DFT results

Ni₆AlBi [Pmm2, No. 25] by DFT-PBEsol → volume 12.2 Å³/atom
HfNb2MnP2 [Pmn21] by MACE-MPA-0 (machine-learned potential) → volume 15.1 Å³/atom